Simulation summary

TASK gives an O vacancy with added H and F near the interface of nitrided SiO2 on the polar faces of 4H-SiC (0.9 Å into the amorphous SiO2 from interface 1, the Si face, (0001), of 4H-SiC against nitrided SiO2) (remark: one site in one model; a metastable level in HSE06; the same calculation in HSE06 missed its lab check) a Fermi level above the 4H-SiC VBM at which charge states +2 and +1 have equal formation energy of 1.24 eV.